{"formula": "K2CaSb4O12", "sg": "R-3", "xc": "r2SCAN", "magnetization M [μ_B/atom]": 0.00}